With SevenNet-l3i5 (machine-learned potential), we obtain for rhombohedral Pt4Ca4Si3Ge (R3) a cell volume per atom of 22.0 Å^3/atom.
Calculations on orthorhombic VTi2O4 (Fdd2) with DFT-PBEsol yield a lowest zone-centre optic mode frequency (negative when imaginary) of -172.8 1/cm.
Calculations on tetragonal Au8Pt4La (I4/mmm) with DFT-r2SCAN yield an a of 9.229 Å and a cell parameter along the c axis of 5.667 Å.
Calculations on tetragonal Ni5CoCr2 (I4/mmm) with DFT-r2SCAN (remark: doubtful) yield a DOS within ~0.4 eV of EF of 1.030 states/eV per atom, a spin polarization P close to the Fermi level of 77.23 %, a Voigt–Reuss–Hill shear modulus of 85.18 GPa, a Young's modulus E in the Hill approximation of 222.4 GPa, a highest Γ-point phonon frequency of the simulation cell of 302.2 1/cm and a maximum atom-resolved spin moment of 2.699 μB.
With HSE06+D3(BJ), we obtain for a sheet of hexagonal ZnSnSe2 (P6_3mc) (2 layers) (remark: doubtful) an IP of 6.70 eV.
With DFT-PBEsol, we obtain for wurtzite GaN (P63mc) a bulk modulus of 188 GPa. As measured, it has a bulk modulus of 210 GPa (hexagonal, Voigt average of measured single-crystal stiffnesses).
With DFT-r2SCAN, we obtain for aluminum-site magnesium (Mg(Al)) in purple plague (Al2Au) (Fm-3m) (1 in 32) (remark: doubtful) an energy of substitution of 0.05 eV.
Calculations on Nb3W4Mo (P4mm) with HSEsol yield a DOS within ~0.2 eV of EF of 0.452 states/eV per atom.